According to r2SCAN+rVV10, the polar Pca2₁ phase of HfO₂ with 6.25 cat.% Ti ((111) film at +1% biaxial strain, one quasi-random Hf30Ti2O64 cell, uniform polarization reversal with oxygen crossing the cation planes, through Pbcm) (remark: this method missed its lab check; real films switch at far lower fields) has an intrinsic E_c from the steepest slope of the path (forward) of 16.5 MV/cm and an E_c (intrinsic, max. path slope, backward) of 17.3 MV/cm. At the hybrid DFT (HSE06) level, a native N interstitial neighboring a B-for-Ga substitution (Nᵢ–B_Ga) in gallium nitride (in its lowest form at each charge) (remark: not checked against measurements) shows a (0/-) acceptor level above the valence band of 2.48 eV, a pressure coefficient of ε(0/-1) − E_V of 3 meV/GPa and a pressure coefficient of the (0/-1) transition level relative to the conduction band, as depth below the CBM of 35 meV/GPa. At the transition-state theory on rev-vdW-DF2//r2SCAN+rVV10 level, the reaction [C2H5O]* + MoOCl4 → Cl* + [C2H5O]MoOCl3 at a full inhibitor layer of ethanol (bound by EtOH + OH* → C2H5O* + H2O; 3.4 per nm²) on amorphous SiO2 with 4.1 OH per nm² (1.45 nm² cell, gas at 10 Pa) (remark: not checked against measurements; an unconfirmed saddle; one patch of a glass that a learned potential made; the slab has a lower form; with estimated vibrations) shows a log10(r_net / s⁻¹) per site at 250 °C, competing reactions neglected of -6.1, a log10(r_net / s⁻¹) per site at 400 °C, competing reactions neglected of -5.0 and a log10(r_net / s⁻¹) per site at 550 °C, competing reactions neglected of -4.2. At the DFT (r2SCAN) level, a Ge-for-Si substitution (Ge_Si) in tungsten disilicide [No. 139] (remark: not checked against measurements) shows a formation energy relative to the most stable Ge site in the extreme W-rich limit, where a native defect has zero formation energy of 0.00 eV, a formation energy relative to the most stable Ge site in the extreme Si-rich limit, where a native defect has zero formation energy of 0.00 eV and an E_f − E_f,min for Ge sites at mid-range chemical potentials of 0.00 eV. According to PBE0-D3(BJ)/SMD//B3LYP-D4, neutral aqueous hydrolysis of the Si–O linkage in a Si(OSiH₃)₂(NH₂)-OSiH₃ cluster representing silicon oxynitride (3 further explicit waters, in pure water, associative path) (remark: this method missed its lab check) has an activation free energy at 25 °C (largest rise from the reactants or any earlier minimum) of 74.9 kJ/mol and a log₁₀(k_TST/s⁻¹) per bond (pure H₂O, 25 °C) of -0.3. According to PBEsol ΔSCF on r2SCAN+rVV10 geometries, a C atom (bonded to N, and to 3 Cu of the surface) of intact adsorbed CN on bare Cu(111) (coverage 1.14 per nm²) (remark: its lab check passed, but had no case like this) has a C 1s BE (vs. E_F, one-point calibration to experiment) of 284.17 eV. At the rev-vdW-DF2 level, the dissociation of adsorbed MoO(CH₃)Cl₂ into adsorbed Mo(CH₃)Cl₂ and O on Mo(110) (remark: this method missed its lab check; a bond is so stretched that an adsorbate may be little more than its pieces; an earlier saddle may be higher; further bonds break past the saddle) shows an activation barrier relative to the adsorbed reactant of 0.14 eV. According to PBE0-D3(BJ)//ωB97X-D3(BJ), the gas-phase dissociative ionization e⁻ + Pt(CO)3(NH3) → Pt(CO)3 + NH3⁺ + 2 e⁻ (remark: not checked against measurements) has a thermochemical threshold at 0 K of 10.27 eV. At the LAK on r2SCAN geometries level, an In atom (bonded to 6 O; 3.79 Å from the defect) at an O vacancy (charge 0; the missing O was bonded to 2 In and 1 Zn; nearest metals In at 1.6 Å, In at 2.3 Å, Ga at 2.8 Å, Zn at 2.9 Å and Ga at 3.4 Å) in amorphous InGaZnO_x (In/Ga/Zn molar ratio 3/2/1) (remark: such values missed their lab check, which had only other elements; a learned potential made the glass) shows a QCC C_Q for In-115 of -202 MHz. According to HSE06 on r2SCAN geometries, an In atom (neighbours O at 2.05, 2.07, 2.09 and 2.10 Å; nearest metal Ga at 3.17 Å; 4.37 Å from the defect) at an O vacancy (charge +1; the missing O was bonded to 1 In and 2 Ga; nearest metals In at 1.7 Å, Ga at 1.8 Å, Ga at 2.3 Å, Ga at 3.2 Å and Ga at 3.6 Å) in a-InGaZnO₄ (low density, 4.75 g/cc) (remark: a learned potential made the glass; this form is never the stable one in HSE06) has a s contribution to the local spin moment in the PAW sphere of 0.002 electrons, a p component of the local spin magnetization in the PAW sphere of 0.002 electrons and a d contribution to the atomic spin moment inside the PAW sphere of 0.000 electrons. According to DFT (r2SCAN), an Ir-for-Si substitution (Ir_Si) in β-silicon nitride (net spin 2 μB at charge -1 and 1 μB at charge -2) (remark: the spin is unsure; such energies were too low in their lab check) has a vertical photoluminescence energy for electron capture at charge -1 of 0.84 eV, an optical ionization energy (vertical) for electron detrapping from charge -2 of 2.44 eV, an E_em for hole capture at q = -2 (vertical, if radiative) of 2.55 eV and a vertical hole photoionization energy of the defect in charge state -1 of 4.15 eV. At the RPBE//rev-vdW-DF2 level, the surface reaction SiF₃N(CH₃)₂* → SiF₂N(CH₃)₂* + F* on the Si-terminated MnP-type RhSi(011) surface (axes b < a < c) (remark: not checked against measurements) shows a reaction energy relative to isolated adsorbed species, without coadsorbate interactions of -1.23 eV. According to TASK, near-interface N_O plus F in an a-Al₂O₃/a-InGaZnO₄ stack (6.5 Å into the amorphous InGaZnO4 from interface 1) (remark: one site in one model; includes a wider rearrangement of the stack; the same calculation in HSE06 missed its lab check) has a thermodynamic transition level ε(0/-2) relative to the valence band maximum of amorphous InGaZnO₄ of 1.33 eV. At the optB86b-vdW on r2SCAN geometries level, Ru diffusion by exchange with a vacancy in molybdenum phosphide [No. 187] (on P's site, paired with a vacancy of P) (remark: not checked against measurements; an upper bound; a lower path may be missing; activation energies built on it missed their lab check) shows a migration energy in the (001) plane of 2.08 eV, an upper limit on the migration energy for diffusion in all three dimensions of 3.35 eV and a highest saddle-point energy for solute jumps, relative to the most stable solute–vacancy pair of 1.37 eV. According to LC-ωPBE-D3(BJ)/SMD//B3LYP-D4 with no outer waters, the formation of [Si(C₇H₅O₃)(OH)₃] and H₂O from [Si(OH)₄] and C₇H₆O₃ in aqueous solution (ligand, in any protonation state: salicylate) (remark: not checked against measurements, and ωB97M-V/SMD's mean absolute error on binding constants is 8.1 log units) has a log_10 K (25 °C) of -3.1. At the scalar-relativistic Hartree-Fock level, a two-atom system of uncharged B and Ag in free space (lowest electronic state found, relative to the separate atoms) (remark: not checked against measurements) shows a V(r = 0.4 Å) of 924.4 eV, a V(r = 0.45 Å) of 674.3 eV, a V(r = 0.5 Å) of 505.6 eV, a V(r = 0.6 Å) of 297.4 eV, a V(r = 0.7 Å) of 172.8 eV and a V(r = 0.8 Å) of 99.96 eV.